Calculated properties

Sc$_{5}$Al$_{2}$Te$_{2}$ in Cmce, neutral Vac$_{Al}$ center, Al-rich / DFT (r2SCAN) / ΔE$_{f}$ 2.6 eV
Ti$_{4}$Cr$_{2}$Ge$_{5}$ in Ibam, neutral Vac$_{Ge}$ center, site 8j at 0.1 0.57 0, Ge-rich / DFT (r2SCAN) / ΔE$_{f}$ 2.0 eV
ordered Sc$_{0.25}$Al$_{0.75}$N in Cm, neutral Vac$_{Al}$ center, site 2a at 0.75 0 0.42, Al-rich / DFT (r2SCAN) / ΔE$_{f}$ 9.0 eV
FeNb4S8 in P63/mmc, neutral S vacancy, site 4f at 1/3 2/3 0.12, S-rich / DFT (r2SCAN) / ΔE$_{f}$ 3.4 eV
CaGa$_{4}$O$_{7}$ in C2/c, neutral Vac$_{Ca}$ center, Ca-rich / DFT (r2SCAN) / ΔE$_{f}$ 11.6 eV
Zr$_{5}$GeSb$_{3}$ in P6$_{3}$/mcm, neutral Vac$_{Ge}$ center, Ge-rich / DFT (r2SCAN) / ΔE$_{f}$ 1.2 eV
wolframite-type ZnWO$_{4}$, neutral Vac$_{O}$ center, site 4g at 0.28 0.39 0.06, O-rich / DFT (r2SCAN) / ΔE$_{f}$ 5.2 eV
pyrochlore La2Hf2O7 in Fd-3m, neutral La vacancy, La-rich / DFT (r2SCAN) / ΔE$_{f}$ 13.6 eV
cubic SrRuO$_{3}$ in Pm$\bar{3}$m, neutral Vac$_{O}$ center, O-rich / DFT (r2SCAN) (remark: Another defect let the crystal relax to a form that is 22 meV per atom lower, so the crystal is unstable at 0 K, and these numbers are for the undistorted form) / ΔE$_{f}$ 3.2 eV
La$_{6}$Mg$_{23}$P in Fm$\bar{3}$m, neutral Vac$_{Mg}$ center, site 4a at 0 0 0, Mg-rich / DFT (r2SCAN) / ΔE$_{f}$ 0.9 eV
LaTi2Al20 in Fd-3m, neutral Al vacancy, site 16c at 0 0 0, Al-rich / DFT (r2SCAN) / ΔE$_{f}$ 0.7 eV
CdS in P6$_{3}$mc, neutral Vac$_{S}$ center, site 2b at 1/3 2/3 0.44, S-rich / r²SCAN+rVV10 / ΔE$_{f}$ 3.0 eV
PrCd2 in P6/mmm, neutral Cd vacancy, Cd-rich / DFT (r2SCAN) / ΔE$_{f}$ 1.4 eV
InGa$_{2}$Sb$_{3}$ in Cc, neutral Vac$_{In}$ center, In-rich / r²SCAN+rVV10 / ΔE$_{f}$ 2.2 eV
SrSn$_{2}$O$_{3}$ in Pcca, neutral Vac$_{Sn}$ center, Sn-rich / r²SCAN+rVV10 / ΔE$_{f}$ 3.4 eV
CaY$_{2}$S$_{4}$ in Pnma, neutral Vac$_{Ca}$ center, Ca-rich / DFT (r2SCAN) / ΔE$_{f}$ 7.4 eV
ZrCo$_{6}$Ge$_{6}$ in P6/mmm, neutral Vac$_{Ge}$ center, site 2e at 0 0 0.34, Ge-rich / DFT (r2SCAN) / ΔE$_{f}$ 1.3 eV
K3BS3 in P21/c, neutral S vacancy, site 4e at 0.35 0.19 0.9, S-rich / r²SCAN+rVV10 / ΔE$_{f}$ 4.2 eV
BaAg$_{2}$Te$_{2}$ in Pnma, neutral Vac$_{Ba}$ center, Ba-rich / r²SCAN+rVV10 / ΔE$_{f}$ 5.1 eV
alpha-B$_{2}$O$_{3}$, neutral Vac$_{O}$ center, site 3a at 0.84 0 1/3, O-rich / DFT (r2SCAN) / ΔE$_{f}$ 5.9 eV
Ti$_{3}$C$_{2}$N in Immm, neutral Vac$_{Ti}$ center, site 4i at 0 0 0.33, Ti-rich / DFT (r2SCAN) / ΔE$_{f}$ 6.6 eV
rhombohedral LaGaO3 in R-3c, neutral La vacancy, La-rich / DFT (r2SCAN) / ΔE$_{f}$ 13.7 eV
monoclinic NiCo$_{2}$Se$_{4}$, neutral Vac$_{Ni}$ center, Ni-rich / DFT (r2SCAN) / ΔE$_{f}$ 0.2 eV
HfNb$_{2}$Si$_{2}$ in P4/mbm, neutral Vac$_{Si}$ center, Si-rich / DFT (r2SCAN) / ΔE$_{f}$ 2.8 eV
ullmannite (NiSbS), neutral Vac$_{S}$ center, S-rich / DFT (r2SCAN) / ΔE$_{f}$ 1.9 eV
Zn$_{4}$InGaO$_{7}$ in P6$_{3}$/mmc, neutral Vac$_{Zn}$ center, site 4e at 0 0 0.17, Zn-rich / DFT (r2SCAN) / ΔE$_{f}$ 6.4 eV
Co$_{2}$CrGa in Fm$\bar{3}$m, neutral Vac$_{Cr}$ center, Cr-rich / DFT (r2SCAN) (remark: ends as Co on Cr's site beside a vacancy of Co) / ΔE$_{f}$ 1.1 eV
Hf$_{3}$Co$_{8}$Cu in R3m, neutral Vac$_{Hf}$ center, site 3a at 0 0 0.51, Hf-rich / DFT (r2SCAN) / ΔE$_{f}$ 2.7 eV
Ti7NbN8 in Fm-3m, neutral Ti vacancy, site 24d at 0 0.25 0.25, Ti-rich / DFT (r2SCAN) / ΔE$_{f}$ 2.7 eV
Pr$_{3}$Au$_{3}$Bi$_{4}$ in I$\bar{4}$3d, neutral Vac$_{Au}$ center, Au-rich / r²SCAN+rVV10 / ΔE$_{f}$ 1.0 eV
LaRh$_{3}$ in R$\bar{3}$m, neutral Vac$_{Rh}$ center, site 6c at 0 0 0.33, Rh-rich / DFT (r2SCAN) / ΔE$_{f}$ 0.9 eV
Zr$_{3}$SnO$_{8}$ in I$\bar{4}$2m, neutral Vac$_{O}$ center, site 8i at 0.24 0.24 0.4, O-rich / DFT (r2SCAN) (remark: Another defect let the crystal relax to a form that is 2 meV per atom lower, so the crystal is unstable at 0 K) / ΔE$_{f}$ 3.6 eV